Compound; Symmetry; Case; Theory; Result
wurtzite mercury telluride; P6₃mc; +1.2% biaxial strain parallel to (112̄0); DFT (PBE); "energy relative to the unstrained structure 1.728 meV atom⁻¹; average in-plane stress (tensile positive) 0.645 GPa"
InScN₂; P3m1; -; DFT (PBE); mean atomic volume 15.5 Å3/atom
alpha-zirconium monosilicide; Pnma; -; vdW-DF-cx; electronic DOS in a window of about ±0.4 eV centered on the Fermi energy 0.311 states/eV per atom
GaS (gallium(II) sulfide); -; sheet, ε = +1.6% along the shortest lattice translation, zero transverse strain; HSE06@PBE; computed bandgap energy 3.35 eV